ZrO2(001) (monoclinic, hydroxylated, bridging OH at 7.5 nm⁻²), surface Zr atom (bonded to 6 O, and to O of the adsorbate; 1.1 Å below the adsorbate-free surface's top heavy atom) beside the adsorbed product of the step O-Hf(NEtMe)3* + H2O → O-Hf(NEtMe)2(OH)* + HNEtMe (earlier: Hf(NEtMe)4 binds at O-H and loses NEtMe as HNEtMe), θ = 0.93 nm⁻² | PBEsol ΔSCF on r²SCAN+rVV10 geometries (remark: its lab check passed, but had no case like this; the product may have lower forms; less sure for a transition metal in a compound) | core-level Zr 3d5/2 binding-energy shift (relative to the substrate's own line): -0.09 eV